Calculated properties

a crystalline CuTa/amorphous alumina stack, with 2 O/nm² at the interface was studied in r2SCAN meta-GGA (remark: a learned potential made the glass), where its work function Φ of the detached electrode equals 4.567 eV and its unrelaxed work of adhesion equals 3.335 J/m2.

a largely disordered BeRe/amorphous alumina stack, with 4.5 O/nm² at the interface was studied in r2SCAN meta-GGA (remark: a learned potential made the glass), where its work function Φ of the detached electrode equals 4.854 eV.

Within r2SCAN meta-GGA, an Au3Rh/amorphous zirconia stack (remark: a learned potential made the glass) is found to have a work function Φ of the detached electrode of 5.122 eV and an unrelaxed work of adhesion of 0.859 J/m2.

crystalline Mo3Ir on amorphous HfO2 with 4.5 O/nm² between them was studied in r2SCAN meta-GGA (remark: a learned potential made the glass), where its work function Φ of the detached electrode equals 5.197 eV and its unrelaxed work of adhesion equals 2.530 J/m2.

Within r2SCAN meta-GGA, a crystalline Hf3TaN4/amorphous hafnium oxide stack, with 2 O/nm² at the interface (remark: a learned potential made the glass) is found to have a work function Φ of the detached electrode of 4.871 eV and an unrelaxed work of adhesion of 4.458 J/m2.

a PtRu/amorphous hafnium oxide stack was studied in r2SCAN meta-GGA (remark: a learned potential made the glass), where its work function Φ of the detached electrode equals 4.993 eV and its unrelaxed work of adhesion equals 1.785 J/m2.

Within r2SCAN meta-GGA, a crystalline Zr3TaC4/amorphous alumina stack, with 4.5 O/nm² at the interface (remark: a learned potential made the glass) is found to have a work function Φ of the detached electrode of 4.571 eV.

Within r2SCAN meta-GGA, a crystalline Mo3HfC4/amorphous hafnium oxide stack, with 7 O/nm² at the interface (remark: a learned potential made the glass) is found to have a work function Φ of the detached electrode of 5.409 eV.